First-principles data

SrLaRh (space group Cmcm) by HSE → calculated band gap 0.00 eV
GeP, 2D sheet by r2SCAN+D3(BJ) → ionization energy 5.99 eV